Task: estimate the r2SCAN result for the point defect V(Ta)⁰ in TaNi9Si2 (No. 123) (48-atom host supercell).
Answer: density of states within about 0.4 eV of the Fermi level 0.653 states/eV per atom

Task: estimate the LDA result for CaPdF5 (No. 15) (remark: doubtful: a missing or small moment may come from starting with too little spin, or none).
Answer: calculated widest gap near the Fermi level 3.114 eV and calculated gap between filled and empty levels 0.000 eV